Simulation summary

| compound | space group | system | theory | remark | result |
|---|---|---|---|---|---|
| cubic BN | - | vacancy-C pair (V_B–C_N), charge 0, spin 1, about C3v symmetry, nucleus: B with 4 N at 1.56 Å, 2.89 Å from the atom with the most spin, mean of 3 alike | DD-PBE0 on HSE06 geometries | - | isotropic ¹¹B hyperfine coupling a -1.06 MHz; axial ¹¹B hyperfine coupling b (A∥ = a + 2b) 0.39 MHz; quadrupole coupling eQVzz/h of ¹¹B 0.01 MHz; net spin on the atom (in its Voronoi cell) -0.002 electrons |
| AlN | - | Ge-B pair (Ge_Al–B_Al), charge 0, spin 1/2, about C1 symmetry, nucleus: B with 4 N at 1.58 to 1.69 Å, part of the defect, 3.14 Å from the atom with the most spin | HSE06 | this charge is never the stable one; in a test radical the isotropic part was over 25% off the all-electron value | isotropic ¹¹B hyperfine coupling a 24.0 MHz; axial ¹¹B hyperfine coupling b (A∥ = a + 2b) 2.76 MHz |
| 3C-SiC | - | B-B pair (B_Si–B_Si), 3C polytype, charge -1, spin 1/2, about Cs symmetry, nucleus: B with 3 C at 1.65 to 1.66 Å, part of the defect, 2.48 Å from the atom with the most spin | r2SCAN on HSE06 geometries | in a test radical the isotropic part was over 25% off the all-electron value | isotropic ¹¹B hyperfine coupling a -3.74 MHz; axial ¹¹B hyperfine coupling b (A∥ = a + 2b) 3.36 MHz |
| sinoite (Si2N2O) | - | B-Al pair (B_Si–Al_Si), charge 0, spin 1, about C1 symmetry, nucleus: B with 1 O at 1.44 Å and 3 N at 1.54 to 1.66 Å, part of the defect, 1.58 Å from the atom with the most spin | DD-PBE0 on HSE06 geometries | - | isotropic ¹¹B hyperfine coupling a -17.6 MHz; axial ¹¹B hyperfine coupling b (A∥ = a + 2b) 1.08 MHz; quadrupole coupling eQVzz/h of ¹¹B 0.94 MHz; net spin on the atom (in its Voronoi cell) -0.021 electrons |
| GaN | - | B-Al pair (B_Ga–Al_Ga), charge +1, spin 1/2, about Cs symmetry, nucleus: B with 3 N at 1.53 Å, part of the defect, 2.77 Å from the atom with the most spin | DD-PBE0 on HSE06 geometries | - | isotropic ¹¹B hyperfine coupling a 0.25 MHz; axial ¹¹B hyperfine coupling b (A∥ = a + 2b) 0.61 MHz; quadrupole coupling eQVzz/h of ¹¹B 3.63 MHz; net spin on the atom (in its Voronoi cell) 0.000 electrons |
| zinc-blende SiGe | F-43m | F-B pair (F_i–B_Si), an ordered alloy, charge -1, spin 1/2, about C3v symmetry, nucleus: B with 1 F at 1.43 Å and 3 Ge at 2.14 Å, part of the defect, 3.63 Å from the atom with the most spin | r2SCAN on HSE06 geometries | this charge is never the stable one; probably depends on the cell's size; in a test radical the isotropic part was over 25% off the all-electron value | isotropic ¹¹B hyperfine coupling a 3.46 MHz; axial ¹¹B hyperfine coupling b (A∥ = a + 2b) 0.90 MHz |